## Co8Fe3Ru3Ni2 (space group Fmm2)
HSE12s results
remark: doubtful: it includes the strain energy of another functional's geometry
ΔH_mix relative to Co₄Fe₃Ni (P-4m2) and Co₄Ru₃Ni (P-4m2): -43.82 meV/atom